Simulation summary

## NaBaZrBiO6 [F-43m]
GLLB-SC results
electron band mass: 0.40 m_0